Calculated properties

Crystal  Symmetry  Case  Method  (+/0) defect level above the top of the valence band [eV]  (+/0) defect level below the bottom of the conduction band [eV]
MgNH  P6/m  point defect Zn_Mg, Wyckoff site 6k, x = 0.13, y = 0.72, z = 0.5  r2SCAN with HSE06 band edges  0.61  2.90